First-principles data

Al2O3 on As-terminated In0.5Ga0.5As(001), Ga atom (bonded to 1 O at 1.82 Å and 3 As at 2.50 to 2.61 Å; bonded to the added O; 2.5 Å into the In0.5Ga0.5As from the interface) at an As dangling bond (backed by one As, one Ga and one In) with O in place of the As (charge -2; 1.6 Å into the In0.5Ga0.5As from the interface) in a stack; DFT-HSE06 (remark: one small model of the interface; the alloy is an ordered stand-in; includes a wider rearrangement of the stack); IAO-derived net atomic charge q(Ga) in the ground state: 0.43 e
a-Al$_2$O$_3$ on a-InGa$_3$Zn$_2$O$_8$, Ga atom (bonded to 4 O at 1.85 to 1.93 Å; 2.3 Å from the defect's centre; 1.1 Å into the amorphous InGa3Zn2O8 from the interface) at an O vacancy with added 2 H (charge +4; 0.4 Å into the amorphous Al2O3 from the interface) in a stack; DFT-HSE06 (remark: one small model of the interface; includes a wider rearrangement of the stack; an unsure alignment; the passivant doesn't stay bonded at the defect); IAO-derived net atomic charge q(Ga) in the ground state: 1.12 e
amorphous Al2O3 on β-Ga2O3(-201), Ga atom (bonded to 4 O at 1.82 to 1.89 Å; 3.3 Å from the defect's centre; 0.5 Å into the amorphous Al2O3 from the interface) at an O vacancy with added 2 H (charge +4; 2.5 Å into the β-Ga2O3 from the interface) in a stack; DFT-HSE06 (remark: one small model of the interface; the glass has partly ordered; includes a wider rearrangement of the stack; atoms move off their sites; the passivant doesn't stay bonded at the defect); IAO-derived net atomic charge q(Ga) in the ground state: 1.13 e
Al$_2$O$_3$ layer on the (0001) surface of GaN, Ga atom (bonded to 1 O at 1.89 Å and 3 N at 1.95 to 1.96 Å; 2.3 Å from the defect's centre; 0.7 Å into the GaN from the interface at the Ga face (0001) of GaN) at interstitial H (charge +1; 2.2 Å into the GaN from the interface at the Ga face (0001) of GaN) in a stack; DFT-HSE06 (remark: one small model of the interface; the glass has partly ordered); IAO-derived net atomic charge q(Ga) in the ground state: 0.96 e
SiO$_2$ layer on the (1-100) surface of GaN, Ga atom (bonded to 1 O at 1.81 Å and 3 N at 1.85 to 2.00 Å; 1.8 Å from the defect's centre; 0.8 Å into the GaN from the interface) at an N dangling bond (backed by three Ga) (charge -1; 0.8 Å into the GaN from the interface) in a stack; DFT-HSE06 (remark: one small model of the interface); IAO-derived net atomic charge q(Ga) in the ground state: 0.95 e